{"compound": "H2 adsorbate on the RhAl(110) slab with mixed Al–Rh termination and a pre-existing I adlayer of 4.9 atoms/nm²", "system": "slab area 1.01 × 10⁻¹⁴ cm² per cell", "method": "rev-vdW-DF2", "remark": "this method missed its lab check on clean surfaces; it may split as it lands", "change in adsorbate binding energy from the clean surface (positive = weakened, negative = strengthened) [eV]": 0.37}
{"compound": "amorphous SiO2 with surface trimethylsilyloxy (2.1 nm⁻²) and OH (2.1 nm⁻²) species", "system": "band of the antisymmetric Si-C stretch of CH3 bonded to Si (mixed with the rock of CH3 bonded to Si; 5 modes per cell), computational cell 1.5 nm² in area", "method": "PBEsol", "remark": "not checked against measurements; one small patch, and a learned potential made the glass; less sure, as it couples to atoms that were held; rough, from few k-points", "total in-plane IR intensity per cell (both components added) [km/mol]": 70}
{"compound": "ceria (CeO2)", "space_group": "Fm-3m", "system": "Sc-on-Ce substitution, N↑ − N↓ equivalent to 3 μB at q = +2 and 2 μB at q = +1", "method": "DD-r2SCAN", "remark": "the same atoms are lower as another defect", "configuration-coordinate difference ΔQ between the q = +2 and q = +1 equilibrium geometries [amu^½ Å]": 2.92, "largest shift in atomic position between the relaxed +2 and +1 charge states [Å]": 0.32}
{"compound": "a-In–Ga–Zn–O with cation ratio In:Ga:Zn = 2:1:2", "system": "O atom (bonded to 2 Ga and 2 Zn; 2.98 Å from the defect) at an O vacancy holding one H (charge +1; as H on metal; the missing O was bonded to 2 In and 1 Zn; nearest metals In at 2.0 Å, Zn at 2.1 Å, In at 2.1 Å, Zn at 2.9 Å and Ga at 3.6 Å)", "method": "LAK on r2SCAN geometries", "remark": "such values missed their lab check; a learned potential made the glass", "¹⁷O C_Q [MHz]": -2.42}
{"compound": "zinc-blende gallium arsenide", "space_group": "F-43m", "system": "Pd-on-Ga substitution, N↑ − N↓ equivalent to 3 μB at q = 0 and 2 μB at q = -1", "method": "r²SCAN", "remark": "the spin is unsure; such barriers missed their lab check, and real ones can be far lower", "Marcus-theory energy barrier to electron capture, initial charge 0 [eV]": 0.33, "Marcus barrier for valence-band hole capture by the -1 charge state [eV]": 0.18}
{"compound": "diplatinum silicide", "space_group": "I4/mmm", "system": "freestanding (101) thin film (t = 0.33 nm), 3-atomic-layer slab, both surfaces Pt-terminated, unrelaxed spacing of 0.82 Å to the subsurface Si layer, T = 300 K, transport along [1-1-1]", "method": "PBEsol on rescaled r2SCAN geometries", "remark": "not checked against measurements", "conductance per unit width in the ballistic limit (Fermi energy shifted by -0.2 eV) [G₀/nm]": 4.48, "conductance per unit width in the ballistic limit (Fermi energy shifted by -0.1 eV) [G₀/nm]": 4.25, "conductance per unit width in the ballistic limit (Fermi energy shifted by +0.1 eV) [G₀/nm]": 2.99, "conductance per unit width in the ballistic limit (Fermi energy shifted by +0.2 eV) [G₀/nm]": 2.38}
{"compound": "the reaction Al(CH3)3Cl* → Al(CH3)3* + Cl* on Ni(111)", "method": "harmonic transition-state theory on RPBE//rev-vdW-DF2", "remark": "further bonds break past the saddle", "log10 k_b (s⁻¹ per site, unit coverages) at 300 °C": 7.8}
{"compound": "surface reaction H2O(ad) → OH(ad) + H(ad) on ethylbenzene-modified Mo(321) (1.2 molecules nm⁻²)", "system": "1.67 nm² cell, PhEt: ethylbenzene", "method": "harmonic transition-state theory on r2SCAN+rVV10//rev-vdW-DF2", "remark": "the same calculation in rev-vdW-DF2 missed its lab check on clean surfaces' barriers", "log10(k_f/s⁻¹) at 200 °C": 10.1, "log10(k_f/s⁻¹) at 300 °C": 10.6, "log10(k_f/s⁻¹) at 400 °C": 10.9, "log10 k_b (s⁻¹ per site, unit coverages) at 300 °C": -7.1}
{"compound": "gallium zinc oxide (amorphous, 1 Ga per 1 Zn)", "system": "Ga atom (bonded to 4 O; 3.21 Å from the defect) at interstitial H (charge -1; as H on metal; nearest metals Zn at 1.6 Å, Zn at 1.7 Å, Ga at 3.2 Å, Ga at 3.2 Å and Ga at 3.5 Å)", "method": "r²SCAN", "remark": "not checked against measurements; a learned potential made the glass; usually not the lowest form at this charge; includes a lasting rearrangement of the glass; without the cell's charged background, about 0.2 eV higher per unit of positive charge; with the core hole its sign may differ", "initial-state Ga 1s core-level shift (CLS) from the mean Ga binding energy in the defect-free film [eV]": 0.29, "Ga 1s binding energy shift in the initial-state approximation, relative to the same atom without the defect [eV]": 0.05}
{"compound": "pristine (010) surface of β-Ga2O3", "system": "ordered monolayer of the phosphonic acid C10H6F17O3P (R-PO(OH)2 → RPO3H* + H*, R = 1H,1H,2H,2H-perfluorodecyl, H* on a surface anion), 1.46 molecules per square nanometre, with 1 in the computational cell", "method": "optB88-vdW on rev-vdW-DF2 geometries", "remark": "not checked against measurements; the uncoated surface has a lower, rebuilt form; protons moved, so the layer isn't quite the equation's product", "grafting energy per molecule from the vapour onto the ungrafted surface (favourable when negative) [eV]": -5.47}
{"compound": "a-Al2O3 on a-InGaZn4O7", "system": "O atom (bonded to 2 Al at 1.77 to 1.88 Å and 1 Ga at 1.85 Å; 4.7 Å from the defect's centre; 0.5 Å into the amorphous Al2O3 from the interface) at an O vacancy (charge 0; 1.4 Å into the amorphous InGaZn4O7 from the interface) in a stack", "method": "PBEsol ΔSCF on HSE06 geometries", "remark": "atoms' shifts narrowly missed their lab check; one small model of the interface", "ΔBE(O 1s) vs. the interior mean of defect-free amorphous Al2O3 [eV]": 0.63, "initial-state contribution to the O 1s core-level shift relative to the mean line position inside defect-free amorphous Al2O3 [eV]": 0.95, "final-state shift ΔE_FS(O 1s) vs. the mean line inside a-Al2O3 without the defect [eV]": -0.32}
{"compound": "bare Al(111) slab", "system": "F atom (bonded to Al of the surface; one of 2 alike) of reacted NF3 (split into N (on Al) and 3 × F (on Al)), adsorbate coverage of 0.91 per nm²", "method": "PBEsol ΔSCF on r2SCAN+rVV10 geometries", "remark": "not checked against measurements; other products may be lower", "F 1s binding energy shift relative to F bonded to N in gas-phase NF3 (work function of the adsorbate-free surface added) [eV]": -6.31}
{"compound": "wurtzite aluminum nitride", "system": "complex of a Hf-on-Al substitution and a Zr-on-Al substitution, charge +1, spin 1/2, about C1 symmetry, nucleus: Al with 4 N at 1.86 to 1.90 Å, 3.15 Å from the atom with the most spin", "method": "HSE06", "remark": "the isotropic part lacks core polarization", "²⁷Al isotropic hyperfine coupling constant [MHz]": 12.7, "²⁷Al dipolar hyperfine coupling b (A_∥ = a_iso + 2b) [MHz]": 0.78}
{"compound": "InAl3As4", "space_group": "P-43m", "system": "Fe-on-In substitution, alloy with ordered site occupancies", "method": "r2SCAN with HSE06 band edges", "remark": "such peaks were too low in GaN; this method missed its lab check on levels", "emission peak energy for radiative hole capture in charge state -1 [eV]": 1.03}
{"compound": "a-In–Ga–Zn–O with cation ratio In:Ga:Zn = 3:2:1", "system": "Zn atom (with a share of the trapped electrons; neighbours O at 2.01, 2.09 and 2.11 Å; nearest metal Ga at 2.65 Å; 1.59 Å from the defect) at an O vacancy (charge 0; the missing O was bonded to 1 In, 1 Ga and 1 Zn; nearest metals Zn at 1.6 Å, Ga at 1.6 Å, In at 2.2 Å, Ga at 3.2 Å and Ga at 3.7 Å)", "method": "LAK ΔSCF on r2SCAN geometries", "remark": "not checked against measurements; a learned potential made the glass", "Zn 2p XPS binding energy shift vs. the mean over Zn atoms in the defect-free film [eV]": 0.10}
{"compound": "freestanding ZrO2 membrane with (101) faces and 6 cation layers, derived from the tetragonal P42/nmc polymorph", "system": "indexed on a 3.6 × 3.6 × 5.2 Å cell, with 2 H2O taken up on each face, doped with 2 N for O and 1 O vacancy per 45 Å² cell, dopants in the second cation layer", "method": "LDA on r2SCAN+rVV10 geometries", "remark": "not checked against measurements; includes a lasting rearrangement of the host; sensitive to the arrangement of H", "change in E_vac(dopant side) − E_vac(far side) due to doping [eV]": -0.47}
{"compound": "titanium monosilicide", "space_group": "Pnma", "system": "Ar_{i} migration, top saddle of the [010] path, Ar neighbours: 3 Ti, 2 Si, Ti relaxed off ideal sites", "method": "r²SCAN", "closest Ar-Ti contact [Å]": 2.21, "closest Ar-Si contact [Å]": 2.25, "off-center displacement of Ar from the vacancy at the nearest ideal Ti site [Å]": 1.45, "jump length of Ar [Å]": 2.56}
{"compound": "the product complex of the gas-phase reaction CoCp2 + SiF(OSiH3)3 → CoCpF + Si(OSiH3)3(cyclo[CHCHCHCHCH])", "system": "doublet; second reactant: a molecular model of a fluoride; surface modeled: silica", "method": "PBE0-D3(BJ)//ωB97X-D3(BJ)", "remark": "not checked against measurements", "298 K enthalpy referenced to the isolated reactants [kJ/mol]": 131.6}
{"compound": "gallium zinc oxide (amorphous, 2 Ga per 1 Zn)", "system": "O atom (bonded to 3 Ga; 2.49 Å from the defect) at an O vacancy with one H 2.0 Å away (charge -1; as H on metal; the missing O was bonded to 2 Ga and 2 Zn; the metals nearest to the vacant site are Ga at 1.5 Å, Zn at 1.6 Å, Ga at 2.0 Å, Zn at 2.7 Å and Zn at 2.8 Å)", "method": "LAK on r2SCAN geometries", "remark": "such values missed their lab check; a learned potential made the glass; metals trap two of the electrons; the sign means little, as η is near 1", "¹⁷O C_Q [MHz]": -5.80}
{"compound": "zirconium", "space_group": "P63/mmc", "system": "shear plane (0001), shear direction [2-1-10], remaining stresses zero", "method": "r²SCAN", "remark": "not checked against measurements", "engineering shear strain γ_m corresponding to the stress maximum [%]": 17.5}
{"compound": "a-Si2N2O slab carrying 1.7 NH2, 3.4 OH and 3.4 NH per nm² of surface", "system": "etch step (*O)Si(OH)3 + H2O(g) → *OH + Si(OH)4(g) (H2O breaking the last Si-O back bond, with a neighbouring group of the surface as the proton's relay; once the site has reacted with 2 H2O), surface Si with pre-reaction bonds to O of 1.62, 1.63, 1.63 and 1.68 Å, of which the 1.68 Å one breaks, lateral cell area 1.18 nm²", "method": "HSE06-D3(BJ)//r2SCAN+rVV10", "remark": "not checked against measurements; one patch of a glass that a learned potential made; one site of one small amorphous model; the surface is metastable, as it has a lower form", "adsorption energy of the pre-reaction complex (negative if exothermic) [eV]": -0.67}
{"compound": "amorphous In-Ga-Zn oxide (In:Ga:Zn = 2:1:3)", "system": "Zn atom (bonded to 5 O at 2.04 to 2.16 Å), defect-free, quenched sample 6", "method": "r²SCAN", "remark": "such values missed their lab check; a learned potential made the glass", "zinc-67 quadrupolar coupling C_Q [MHz]": 17.3, "electric field gradient asymmetry parameter": 0.67}
{"compound": "amorphous In-Ga-Zn oxide (In:Ga:Zn = 2:3:1)", "system": "O atom (bonded to 2 In, 1 Ga and 1 Zn; 3.31 Å from the defect) at interstitial H (charge +1; as a hydroxyl; nearest metals Ga at 2.4 Å, Ga at 2.7 Å, Ga at 2.7 Å, Ga at 3.4 Å and In at 3.5 Å)", "method": "LAK on r2SCAN geometries", "remark": "such values missed their lab check; a learned potential made the glass", "¹⁷O C_Q [MHz]": -3.50}
{"compound": "wet-etch step in which aqueous H2O2 breaks the Ta-O bond of the Ta2O5 cluster model TaO(OH)2-OTaO(OH)2 while keeping its own O-O bond", "system": "microsolvated by 3 extra waters, 1 mol/L etchant, metal binds the entering ligand first", "method": "B3LYP-D4/C-PCM", "remark": "this method missed its lab check; the metal has fewer neighbors than in many solids, so may react far more easily than its film; the metal may hold too few waters; ωB97M-V's barriers on metals are below measured ones; forms with a further bridge, which can be much lower, were left out", "ΔG(lower → upper point) at T = 25 °C using the barrier-determining pair from ωB97M-V [kJ/mol]": 69.8}
{"compound": "diamond cubic Si", "space_group": "Fd-3m", "system": "Ge on Si's site next to interstitial Si, net spin 0 μB at charge +2 and 1 μB at charge +1", "method": "HISS", "remark": "one charge is never the lowest (negative U); such values missed their lab check", "luminescence band width at 0 K for capture of a hole by the defect with charge +1 [eV]": 0.21}
{"compound": "amorphous In-Ga-Zn oxide (In:Ga:Zn = 1:2:1)", "system": "O atom (bonded to 2 Ga and 1 Zn at 1.88 to 2.01 Å), defect-free, quenched sample 8", "method": "r²SCAN", "remark": "such values missed their lab check; a learned potential made the glass", "¹⁷O C_Q [MHz]": 4.90, "electric field gradient asymmetry parameter": 0.85}
{"compound": "the reaction Ru(cymene)(chd)* + O* → Ru(chd)* + cyclo[C(CH(CH3)2)CH(O)CHC(CH3)CHCH]* on Ru(0001) precovered with 5.0 O per nm²", "system": "1.59 nm² cell, chd: 1,3-cyclohexadiene, cymene: p-cymene", "method": "r2SCAN+rVV10//rev-vdW-DF2", "remark": "the same calculation in rev-vdW-DF2 missed its lab check on clean surfaces' barriers; only an estimate, as no saddle converged", "barrier height from the separately adsorbed reactants [eV]": 1.65}
{"compound": "oxygen at an interstitial site near the junction of orthorhombic-phase Hf0.5Zr0.5O2(100) and amorphous SiO2", "system": "0.4 Å into the orthorhombic Hf0.5Zr0.5O2 from interface 1, bonded to 1 Hf + 2 O at charge +2, bonded to 1 Hf + 1 Si + 1 Zr at charge -2, Fermi level at the VBM of orthorhombic Hf0.5Zr0.5O2, against O2 molecules", "method": "r²SCAN", "remark": "one site in one model; its depth differs with its charge; not checked against measurements", "E^f (q = +1) [eV]": 0.52}
{"compound": "Mo(110)/m-HfO2(010)/Mo(110) stack with 5.6 extra O atoms per nm²", "system": "O atom (bonded to 1 Hf at 1.97 Å and 2 Mo at 1.98 to 2.08 Å; 3.0 Å from the defect's centre; 1.3 Å outside the electrode's outer plane) at interstitial O (3.8 Å into the monoclinic HfO2(010) from the electrode's outer plane) in a stack", "method": "r²SCAN", "remark": "one small model of the interface; includes a wider rearrangement of the stack; atoms move off their sites", "topological (Bader) charge of O in the ground state [e]": -1.22}
{"compound": "YAl3N4", "space_group": "Cm", "system": "Pt-on-Al substitution, ordered-alloy cell, site 2a, N coordination number 4, mean interatomic distance to these N atoms 1.95 Å", "method": "r2SCAN with HSE06 band edges", "remark": "a further charge may be stable", "highest thermodynamically stable charge state [e]": 3, "lowest charge state that is stable [e]": -3}
{"compound": "a-ZrO2 on a-Al2O3", "system": "Al atom (bonded to 4 O at 1.76 to 1.95 Å and 1 Zr at 3.20 Å; 1.8 Å from the defect's centre; 1.0 Å into the amorphous Al2O3 from the interface) at an O vacancy (charge +1; spin moment 1 μB; 0.5 Å into the amorphous Al2O3 from the interface) in a stack", "method": "PBEsol ΔSCF on HSE06 geometries", "remark": "atoms' shifts narrowly missed their lab check; one small model of the interface; the mean of any spin-split line; includes a move of the unpaired electrons, which photoemission may not show; the frozen core made Al's shifts 12% off in test molecules", "ΔBE(Al 2p) vs. the interior mean of defect-free amorphous Al2O3 [eV]": -0.70}
{"compound": "Mo3Al", "space_group": "Pm-3n", "system": "freestanding NW (wire axis ∥ [100], D = 0.97 nm), longitudinal transport at 300 K, one 24-atom Al6Mo18 unit per period", "method": "r²SCAN", "remark": "not checked against measurements; magnetic here, unlike the bulk, perhaps spuriously; functionals differ widely on its moments", "ballistic conductance [G₀]": 4.48, "ballistic conductance per unit cross-sectional area [×10¹⁵ S/m²]": 0.472, "ballistic G/A as a fraction of the bulk value": 0.820, "conductivity relative to bulk at the same constant relaxation time": 0.551, "relative contribution of the majority spin channel to the total ballistic conductance [%]": 58}